Simulation summary

Q: What does harmonic transition-state theory on RPBE//rev-vdW-DF2 give for the reaction SiCl2* → SiCl* + Cl* on Mo(321) (remark: no saddle, as the path falls straight to the products; a reactant or product has no intact minimum; further bonds break past the saddle)?
A: The log10 of the backward rate constant in s⁻¹ (300 °C, per site at unit coverages) is 0.8.

Q: What does harmonic transition-state theory on optB88-vdW//rev-vdW-DF2 give for RhH(PF3)* → Rh(PF3)* + H* on Rh(111) (remark: the same calculation in rev-vdW-DF2 missed its lab check on barriers)?
A: The log10 of the backward rate constant in s⁻¹ (300 °C, per site at unit coverages) is 13.1.

Q: What does harmonic transition-state theory on r²SCAN+rVV10//rev-vdW-DF2 give for SiClI* → SiI* + Cl* on Ni/Si-terminated NiSi(111) (remark: the same calculation in rev-vdW-DF2 missed its lab check on barriers; no saddle, as the path falls straight to the products; further bonds break past the saddle)?
A: The log10 of the backward rate constant in s⁻¹ (300 °C, per site at unit coverages) is 3.0.

Q: What does harmonic transition-state theory on r²SCAN+rVV10//rev-vdW-DF2 give for HCO* → CO* + H* on Ru(10-15) (remark: the same calculation in rev-vdW-DF2 missed its lab check on barriers)?
A: The log10 of the backward rate constant in s⁻¹ (300 °C, per site at unit coverages) is 5.7.

Task: estimate the harmonic transition-state theory on optB88-vdW//rev-vdW-DF2 result for dissociation of adsorbed AlBrI3 into AlBrI2* and I* on Al-terminated Al3Ta(110) (remark: the same calculation in rev-vdW-DF2 missed its lab check on barriers; an earlier saddle may be higher).
Answer: log10 of the backward rate constant in s⁻¹ (300 °C, per site at unit coverages) 5.6

Q: What does harmonic transition-state theory on r²SCAN+rVV10//rev-vdW-DF2 give for the reaction TiBr4* + Si* → TiBr3* + SiBr* on Si-terminated C54-TiSi2(111) (remark: the same calculation in rev-vdW-DF2 missed its lab check on barriers; the barrier may be too low, as DFT didn't follow the whole path)?
A: The log10 of the backward rate constant in s⁻¹ (300 °C, per site at unit coverages) is 7.5.

Task: estimate the harmonic transition-state theory on RPBE//rev-vdW-DF2 result for the reaction SiH2OCH3* → CH3O* + SiH2* on Si-terminated NbSi2(10-12).
Answer: log10 of the backward rate constant in s⁻¹ (300 °C, per site at unit coverages) 8.0

Q: What does harmonic transition-state theory on RPBE//rev-vdW-DF2 give for the reaction Ru(EtCp)2* → Ru(cyclo[C(CHCH3)CHCHCHCH])(EtCp)* + H* on Al-terminated RuAl(100) (remark: a bond is so stretched that an adsorbate may be little more than its pieces)?
A: The log10 of the backward rate constant in s⁻¹ (300 °C, per site at unit coverages) is -1.7.

Task: estimate the harmonic transition-state theory on RPBE//rev-vdW-DF2 result for the reaction CCH2CH2CCCHCHC* → CCH2CH2C* + CCHCHC* on Ir(111) precovered with 5.8 O per nm² (1.03 nm² cell) (remark: the barrier may be too high, as the path starts above the reactants' lowest state; the layer rearranges into a higher form than its reference, and a lower one may exist).
Answer: log10 of the backward rate constant in s⁻¹ (300 °C, per site at unit coverages) -0.3

Q: What does harmonic transition-state theory on rev-vdW-DF2 give for the dissociation step MoO(HCl)(NH2)(ad) → MoO(NH2)(ad) + HCl(ad) on β-Mo2N(001) with mixed Mo/N termination (remark: this method missed its lab check on barriers; only an estimate, as no saddle converged)?
A: The log10 of the backward rate constant in s⁻¹ (300 °C, per site at unit coverages) is 4.9.

Q: What does harmonic transition-state theory on RPBE//rev-vdW-DF2 give for H loss from Si2H6* to give SiH3SiH2* and H* on the Si-terminated (112) facet of tetragonal-phase MoSi2 already carrying 7.3 O adatoms per nm² (cell cross-section 1.24 nm^2) (remark: the surface itself rearranges; the layer rearranges into a lower form than its reference; the layer has a lower arrangement that the search missed; counts from the reactant's rearranged layer; may include a further rebuilding of the surface; a lower path may have been missed)?
A: The log10 of the backward rate constant in s⁻¹ (300 °C, per site at unit coverages) is 1.5.

Task: estimate the harmonic transition-state theory on RPBE//rev-vdW-DF2 result for the decomposition TiCl4* → TiCl3* + Cl* over Al-terminated γ-TiAl(110) (remark: may include the slab's own magnetism).
Answer: log10 of the backward rate constant in s⁻¹ (300 °C, per site at unit coverages) 11.0

Q: What does harmonic transition-state theory on optB88-vdW//rev-vdW-DF2 give for the reaction ring-C6* → chain-C6* on Al-terminated θ-CuAl2(001) (chain-C6: a chain of bare carbon atoms, ring-C6: a ring of bare carbon atoms) (remark: the same calculation in rev-vdW-DF2 missed its lab check on barriers)?
A: The log10 of the backward rate constant in s⁻¹ (300 °C) is -6.3.

Task: estimate the harmonic transition-state theory on rev-vdW-DF2 result for the reaction Al(CH3)2Cl* + TiBr4* → Al(CH3)2BrCl* + TiBr3* on the Al-terminated Al3Ti(110) surface (remark: this method missed its lab check on barriers; the program warned about an electronic state; only an estimate, as no saddle converged).
Answer: log10 of the backward rate constant in s⁻¹ (300 °C, per site at unit coverages) 8.5